Within r2SCAN meta-GGA, the K2IrCl2Br4 (001) surface [C2/m, #12] (17.5 Å thick film) is found to have an average nearest-neighbor distance of 2.620 Å, a distance between the top and bottom atomic planes of the slab of 14.78 Å and a shortest interatomic distance of 2.306 Å.
A Sb-for-Nb substitution (Sb_Nb) (site 1 of 2) in a sheet of Nb2Se3 (1/14 substitution) was studied in DFT (PBEsol), where its workfunction equals 5.05 eV.
the InGa3N2Sb2 (010) surface [Cm, #8] (9.5 Å thick film) was studied in rev-vdW-DF2, where its conduction band minimum below the vacuum level equals 4.38 eV.
A Lu-for-Sn substitution (Lu_Sn) (10-fold site) in Pt2Sn3 [P63/mmc, #194] (x_Lu = 16.7%) was studied in mBEEF, where its electronic density of states near the Fermi level (within about 0.4 eV) equals 0.269 states/eV per atom.
Within r2SCAN meta-GGA, MoSi2-type Au2Al [I4/mmm, #139] is found to have an electronic density of states near the Fermi level (within about 0.2 eV) of 0.225 states/eV per atom and an average vF of 12.26 10⁵ m/s.
Within r2SCAN+D3(BJ), the KCaAs (100) surface [P4/nmm, #129] (5.1 Å thick film) is found to have a conduction band minimum below the vacuum level of 1.59 eV.
Within DFT-LDA, a Br-for-Te substitution (Br_Te) in Ca2TeCl2 [P-3m1, #164] (1/6 substitution) (remark: doubtful: it includes the strain energy of another functional's geometry) is found to have an energy of substitution of 0.32 eV.
Within HSE06+D3, a 2D sheet of Sr2TeBr2 [R-3m, #166] (thickness 1 layer) is found to have an ionization potential of 6.40 eV.
Within HSE06 hybrid DFT, a neutral S vacancy defect (Vac_S) (site 1 of 6) in ScIn3S6 [P21/m, #11] (40-site supercell) is found to have a calculated largest Eg near the Fermi energy of 1.693 eV and a calculated energy of the lowest unoccupied state relative to the highest occupied state of 1.693 eV.
SnGeSi4C4 [Cm, #8] was studied in HSE06 hybrid DFT, where its calculated bandgap energy equals 0.00 eV.
Within PBEsol+D3(BJ), the Cs2CaCdI6 (10-10) surface [P-3m1, #164] (21.4 Å thick film) is found to have a conduction band minimum below the vacuum level of 3.09 eV.
Within DFT (PBEsol), GdAl2Si2 [P-3m1, #164] is found to have an electronic density of states near the Fermi level (within about 0.2 eV) of 0.443 states/eV per atom, a spin polarization P close to the Fermi level of -22.27 % and a highest spin moment of any atom of 6.973 μ_B.
the Sr3Zn3Ga (010) surface [P-1, #2] (11.1 Å thick film) was studied in DFT (PBEsol), where its workfunction equals 2.41 eV.
A neutral Ge vacancy defect (Vac_Ge) in ScRu2Ge2 [I4/mmm, #139] (25-site supercell) was studied in r2SCAN meta-GGA, where its electronic density of states near the Fermi level (within about 0.4 eV) equals 0.533 states/eV per atom.
the CaP4 (010) surface [P21/c, #14] (10.3 Å thick film) was studied in DFT (PBEsol), where its conduction band minimum below the vacuum level equals 3.68 eV.
Within MACE-MPA-0 (machine-learned potential), Rh2CoCu2Al5 [Amm2] (remark: without LO-TO splitting) is found to have a highest optical phonon frequency at Γ of 337 cm-1.